Computed values

DD-RSH-CAM gives the point defect W_Sn in alpha-SnO (space group P4/nmm, #129) (remark: an unsure finite-size correction; spin-orbit coupling matters here, and is left out; less sure for a partly filled d or f shell; the host's gap may be too wide; this method missed its lab check) a (2+/+) charge transition level above the VBM of 0.44 eV. HSE06 gives Mo on Zn's site in Zn4SeS3 (space group P-43m) (an ordered alloy) (remark: less sure for a partly filled d or f shell; the host's gap may be too narrow) a (2+/+) charge transition level above the VBM of 1.03 eV, a (2+/+) charge transition level below the CBM of 2.01 eV, a (+/0) charge transition level above the VBM of 1.77 eV, a (+/0) charge transition level below the CBM of 1.26 eV, a (0/-) charge transition level above the VBM of 2.62 eV and a (0/-) charge transition level below the CBM of 0.41 eV. HSE06 gives the point defect C_i in bixbyite Sc2O3 (remark: a lower state may be missing; the host's gap may be too narrow; this method missed its lab check) a (-/2-) charge transition level above the VBM of 4.46 eV and a (-/2-) charge transition level below the CBM of 1.25 eV. r2SCAN with HSE06 band edges gives interstitial Ag in Al7BN8 (space group Cm) (an ordered alloy) (remark: a lower state may be missing; less sure for a partly filled d or f shell; the host's gap may be too narrow) a (2+/+) charge transition level above the VBM of 0.41 eV, a (2+/+) charge transition level below the CBM of 4.68 eV, a (+/0) charge transition level above the VBM of 3.63 eV, a (+/0) charge transition level below the CBM of 1.46 eV, a (0/-) charge transition level above the VBM of 4.20 eV and a (0/-) charge transition level below the CBM of 0.89 eV.